{"compound": "ScRh4In3", "space_group": "R-3m", "method": "MACE-MPA-0 (machine-learned potential)", "formation enthalpy [eV/atom]": -0.65}